Simulation summary

[r²SCAN] CoBe5 (space group F-43m), (110) face, CoBe3 termination above 2 Be and, on the other side, 2 Be termination above CoBe3: average surface formation energy = 2.40 J/m^2, average isotropic surface stress (positive = tensile) = 1.0 N/m
[PBE0] m-hafnium oxide, defect pair of F in an interstitial position and Lu replacing Hf (remark: Lu_Hf–F_i can rearrange into a lower defect; F_i can rearrange into a lower defect): pair binding energy for (Lu_Hf–F_i)²⁻ formed from Lu_Hf⁻ + F_i⁻ (energy cost of separating the pair) = 0.12 eV
[DD-RSH-CAM] HgGa4Sb4Te (space group R3m), C on Sb's site, site 3a at 0 0 0.85: ε(0/-) − E_v = 0.02 eV, E_c − ε(0/-) = 0.66 eV
[r2SCAN with HSE06 band edges] cubic Hf3N4 (space group I-43d), Ce on Hf's site, in equilibrium with the phases into which the crystal would decompose: midgap formation energy = 2.24 eV
[HSE06] wurtzite InAs (space group P63mc), interstitial As: ε(+/0) − E_v = 0.47 eV, E_c − ε(+/0) = 0.00 eV
[r²SCAN] LaInO (space group P4/nmm): atomic volume = 23.9 Å³/atom
[r2SCAN with HSE06 band edges] Ag2ZnGeSe4 (space group I-4), Ge vacancy, in the growth that favours it most (remark: further charges may be stable): E_f(q = -4, E_F = E_VBM) = 7.40 eV
[r²SCAN] LaNi2Al3 (space group Cmcm), dilute solid solution of zirconium (remark: it replaces La; with a chemical potential of -0.64 eV for the replaced atom): solution energy E_sol (elemental solute reference) = 0.46 eV